Simulation summary

## IrPtNi2Si2 in P4mm
GGA-PBEsol results
bulk elastic modulus: 251 GPa

## GaAl5N4P2 in P3m1
PET-MAD-S 1.6 (machine-learned potential) results
bulk elastic modulus: 147 GPa